First-principles data

[r2SCAN + T-matrix] beta-silicon carbide, lanthanum-for-silicon substitution, uncharged, spin magnetic moment 1 μ_B (remark: not checked against measurements; leaves out scattering by the defect's spin or reorientation): lowest resonant phonon-scattering frequency, sharp or broad, from the scattering phase shifts = 2.4 THz